{"compound": "monoclinic AlI3Rb", "space_group": "P2_1/c, #14", "method": "an optimally tuned hybrid (PBE-based)", "tuned percentage of short-range HF exchange [%]": 36.8, "spatial spread of the Wannier orbital on which the hybrid functional is tuned [Å²]": 10.11}